{"formula": "TaTi₄N₅", "sg": "Immm, No. 71", "xc": "PBEsol", "D_calc [g/cm^3]": 7.677, "average nearest-neighbor distance [Å]": 2.107, "cell length a [Å]": 3.002, "lattice constant b [Å]": 4.247, "c-axis lattice parameter [Å]": 15.01, "average distance from the Ta site to its 6 nearest neighbors [Å]": 2.144}
{"formula": "copper (Cu)", "sg": "Fm-3m, No. 225", "xc": "PBE", "D_calc [g/cm^3]": 8.826, "average nearest-neighbor distance [Å]": 2.567, "cell length a [Å]": 3.630, "average distance from the Cu site to its 12 nearest neighbors [Å]": 2.567, "measured": "density 8.92 g/cm³ (fcc, 298 K), a = 3.61 Å (fcc, 298 K)"}
{"formula": "ordered GaP₀.₇₅Sb₀.₂₅", "sg": "Amm2, No. 38", "xc": "r²SCAN", "D_calc [g/cm^3]": 4.605, "average nearest-neighbor distance [Å]": 2.395, "cell length a [Å]": 3.973, "lattice constant b [Å]": 7.957, "c-axis lattice parameter [Å]": 11.26, "average distance from the Ga site to its 4 nearest neighbors [Å]": 2.438}
{"formula": "ordered Ge₀.₁₂₅Si₀.₈₇₅", "sg": "R3m, No. 160", "xc": "r²SCAN", "D_calc [g/cm^3]": 2.733, "average nearest-neighbor distance [Å]": 2.360, "cell length a [Å]": 3.867, "c-axis lattice parameter [Å]": 37.88, "average distance from the Ge site to its 4 nearest neighbors [Å]": 2.385}
{"formula": "MgZnF4", "sg": "I41/amd", "xc": "PBE", "D_calc [g/cm^3]": 4.306, "average nearest-neighbor distance [Å]": 2.172, "cell length a [Å]": 5.037, "c-axis lattice parameter [Å]": 10.07, "average distance from the Mg site to its 8 nearest neighbors [Å]": 2.168}
{"formula": "Heusler InMgNi₂", "xc": "PBEsol", "D_calc [g/cm^3]": 7.516, "average nearest-neighbor distance [Å]": 2.640, "cell length a [Å]": 6.097, "average distance from the In site to its 8 nearest neighbors [Å]": 2.640, "measured": "a = 6.167 Å (Cu2MnAl type)"}
{"formula": "C₇Si₅", "sg": "C2, No. 5", "xc": "PBEsol", "D_calc [g/cm^3]": 3.208, "average nearest-neighbor distance [Å]": 1.743, "cell length a [Å]": 9.501, "lattice constant b [Å]": 4.282, "c-axis lattice parameter [Å]": 6.017, "conventional unit cell angle β [degrees]": 108.3}
{"formula": "Ti₂PbSrO₆", "sg": "P4/mmm, No. 123", "case": "P4/mmm ordering, 33% unlike pairs", "xc": "PBE", "D_calc [g/cm^3]": 6.526, "average nearest-neighbor distance [Å]": 2.136}
{"formula": "VTaO₅", "sg": "Cm, No. 8", "xc": "PBEsol", "D_calc [g/cm^3]": 5.745, "average nearest-neighbor distance [Å]": 1.791, "cell length a [Å]": 12.38, "lattice constant b [Å]": 3.736, "c-axis lattice parameter [Å]": 3.899, "conventional unit cell angle β [degrees]": 90.78}
{"formula": "Ag3Cu3Sn2", "sg": "R-3m", "xc": "PBE", "D_calc [g/cm^3]": 9.077, "average nearest-neighbor distance [Å]": 2.706, "cell length a [Å]": 4.596, "c-axis lattice parameter [Å]": 22.55, "average distance from the Ag site to its 8 nearest neighbors [Å]": 2.886}
{"formula": "V₂MoNbS₈", "sg": "Pmmm, No. 47", "xc": "PBE", "D_calc [g/cm^3]": 4.061, "average nearest-neighbor distance [Å]": 2.352, "cell length a [Å]": 3.251, "lattice constant b [Å]": 8.260, "c-axis lattice parameter [Å]": 8.332, "average distance from the S site to its 3 nearest neighbors [Å]": 2.386}
{"formula": "lanthanum ferrite (LaFeO₃)", "sg": "R-3c, No. 167", "xc": "PBEsol", "D_calc [g/cm^3]": 7.202, "average nearest-neighbor distance [Å]": 2.035, "cell length a [Å]": 5.443, "c-axis lattice parameter [Å]": 13.09, "average distance from the Fe site to its 6 nearest neighbors [Å]": 1.932, "measured": "LaFeO3 (orthorhombic, Pnma): density 6.63 g/cm³"}
{"formula": "Au₃In₂Sb₅", "sg": "R3m, No. 160", "xc": "PBEsol", "D_calc [g/cm^3]": 7.737, "average nearest-neighbor distance [Å]": 2.682, "cell length a [Å]": 4.447, "c-axis lattice parameter [Å]": 53.74, "average distance from the Au site to its 4 nearest neighbors [Å]": 2.658}
{"formula": "SnGe₂O₆", "sg": "P1, No. 1", "case": "P1 ordering, 67% unlike pairs", "xc": "r²SCAN", "D_calc [g/cm^3]": 4.519, "average nearest-neighbor distance [Å]": 1.769}
{"formula": "LaSi₂TaO₈", "sg": "I-4, No. 82", "xc": "PBE", "D_calc [g/cm^3]": 6.407, "average nearest-neighbor distance [Å]": 1.758, "cell length a [Å]": 4.833, "c-axis lattice parameter [Å]": 11.19, "average distance from the La site to its 8 nearest neighbors [Å]": 2.453}
{"formula": "ZrSiC₂", "sg": "P3m1, No. 156", "case": "P3m1 ordering, 12% unlike pairs", "xc": "PBEsol", "D_calc [g/cm^3]": 4.525, "average nearest-neighbor distance [Å]": 1.997, "cell length a [Å]": 3.298, "c-axis lattice parameter [Å]": 22.34}